Calculated properties

With r2SCAN, we obtain for B on Si's site next to C on Si's site in 4H-SiC (P63mc) (4H polytype, charge +1, C1 symmetry, local vibrational mode: the 4th highest of 5 found about its light atoms, mostly of atoms other than the defect's C and B, in a phonon gap) (remark: its lab check passed, but had no case like this; the structure may be metastable in r2SCAN; the structure changed as it relaxed; further local modes may be missing) a change in harmonic wavenumber when the defect's boron-11 atom is replaced by boron-10 of 2.3 cm-1. With r2SCAN, we obtain for the vacancy-hydrogen pair ($\mathrm{V_{O}}$–$\mathrm{H_{i}}$) in monoclinic HfO$_{2}$ (charge -2, at a 4-fold site of O, C1 symmetry, local vibrational mode: the highest of 3) a harmonic frequency shift on replacing the defect's hydrogen with deuterium of -433.1 cm-1 and a harmonic frequency ratio r = ω(H)/ω(D) for deuterium substitution of the defect's hydrogen of 1.404. With r2SCAN, we obtain for C on Si's site next to interstitial Ni in diamond cubic Si (Fd-3m) (charge 0, Cs symmetry, local vibrational mode: the highest of 3 found about its light atoms) (remark: further local modes may be missing) a harmonic vibrational frequency shift on substituting ¹³C for the defect's ¹²C of -19.5 cm-1. With r2SCAN, we obtain for B on Si's site next to interstitial Cu in alpha-quartz SiO2 (P3221) (charge 0, C1 symmetry, local vibrational mode: the 3rd highest of 4, mostly of atoms other than the defect's B, in a phonon gap) (remark: its lab check passed, but had no case like this) a change in harmonic wavenumber when the defect's boron-11 atom is replaced by boron-10 of 2.5 cm-1. With r2SCAN, we obtain for the nitrogen-hydrogen pair ($\mathrm{N_{O}}$–$\mathrm{H_{i}}$) in m-O$_{2}$Zr (charge 0, at a 3-fold site of O, C1 symmetry, local vibrational mode: the 2nd highest of 2, a bend or wag of H across its bond to N) a harmonic ¹⁴N → ¹⁵N isotope shift for the defect N atom of -4.0 cm-1. With r2SCAN, we obtain for the oxygen-oxygen pair ($\mathrm{O_{i}}$–$\mathrm{O_{i}}$) in beta-N$_{4}$Si$_{3}$ (charge 0, C1 symmetry, local vibrational mode: the highest of 2 found about its light atoms, mainly a stretch of N-N) (remark: further local modes may be missing) a harmonic ¹⁴N → ¹⁵N isotope shift for the defect N atom of -29.0 cm-1 and a harmonic mode shift Δν on ¹⁵N labelling of one ¹⁴N site 1.24 Å away from the defect N of -23.7 cm-1. Calculations on Si on Ga's site next to interstitial H in wurtzite GaN (P63mc) (charge 0, Cs symmetry, local vibrational mode: the highest of 11, mainly a stretch of Si-H) with r2SCAN yield a harmonic frequency shift on replacing the defect's hydrogen with deuterium of -498.1 cm-1 and a harmonic frequency ratio r = ω(H)/ω(D) for deuterium substitution of the defect's hydrogen of 1.393. Calculations on the hydrogen-oxygen pair ($\mathrm{H_{i}}$–$\mathrm{O_{i}}$) in monoclinic Ga$_{2}$O$_{3}$ (charge +1, at a 3-fold site of O, C1 symmetry, local vibrational mode: the highest of 4, mainly a stretch of O-H) with r2SCAN (remark: rough, as the stretch pulls hard on its neighbours) yield a harmonic frequency shift on replacing the defect's hydrogen with deuterium of -770.3 cm-1, a harmonic frequency ratio r = ω(H)/ω(D) for deuterium substitution of the defect's hydrogen of 1.371 and a harmonic isotopic shift on replacing ¹⁶O with ¹⁸O at a site 1.01 Å from the defect's H of -9.7 cm-1.